[GGA-PBEsol] BaSrTiSnO6 (space group Pmmm, no. 47) (remark: doubtful): effective mass of electrons = 1.70 mₑ
[GGA-PBE] Ti3VO8 (space group Cm, no. 8) (remark: doubtful): effective mass of electrons = 4.76 mₑ
[revTPSS] ZrGeHf4O12 (space group I222, no. 23): effective mass of electrons = 0.63 mₑ
[GGA-PBE] ZnCdSn2O6 (space group Cm, no. 8): effective mass of electrons = 0.18 mₑ
[r²SCAN+D3(BJ)] InTe (space group P6_3/mmc, no. 194), isolated sheet, 2L: effective mass of electrons = 0.32 mₑ
[LDA (VWN)] 2H-SnS2 (space group P-3m1, no. 164), isolated sheet, 2L: effective mass of electrons = 0.38 mₑ
[r²SCAN+rVV10] AuI (space group P4_2/ncm, no. 138): effective mass of electrons = 0.52 mₑ
[GGA-PBEsol] W2S3Se (space group Cm, no. 8) (remark: doubtful): effective mass of electrons = 0.51 mₑ
[r²SCAN] Ac4O4Br3Cl (space group I4mm, no. 107): effective mass of electrons = 0.51 mₑ
[SCAN] ScAl3O6 (space group Cm, no. 8) (remark: doubtful): effective mass of electrons = 1.66 mₑ
[r²SCAN+D3(BJ)] beta-H2CdO2, isolated sheet, 3L: effective mass of electrons = 0.33 mₑ
[r²SCAN] Cs4BiNbBr4Cl8 (space group C2/m) (remark: doubtful): effective mass of electrons = 3.47 mₑ